DFT results

[HSE06 on r2SCAN geometries] a-GaZnO (Ga:Zn = 5:1), O atom (bonded to 2 Ga and 1 Zn; 2.87 Å from the defect) at interstitial H (charge -1; as a hydroxyl; nearest metals Ga at 2.3 Å, Ga at 2.4 Å, Ga at 2.4 Å, Zn at 2.7 Å and Ga at 3.1 Å) (remark: such values missed their lab check; a learned potential made the glass; metals trap two of the electrons; includes a lasting rearrangement of the glass): ¹⁷O quadrupole coupling C_Q (eQV_zz/h) = 5.67 MHz
[LAK on r2SCAN geometries] amorphous In-Ga oxide (In:Ga = 1:1), O atom (of a hydroxyl; neighbours In at 2.14 Å (which has 5 O), In at 2.19 Å (5 O), In at 2.34 Å (5 O); H at 1.020 Å; 1.02 Å from the defect) at interstitial H (charge -1; as a hydroxyl; nearest metals Ga at 2.5 Å, In at 2.5 Å, In at 2.7 Å, In at 2.7 Å and In at 2.8 Å) (remark: such values missed their lab check; a learned potential made the glass; it may ionize in a larger cell; metals trap two of the electrons, and in HSE06 such forms are almost never as stable as charge +1; includes a lasting rearrangement of the glass; the sign means little, as η is near 1): ¹⁷O quadrupole coupling C_Q (eQV_zz/h) = -3.53 MHz, quadrupole asymmetry parameter η = 0.80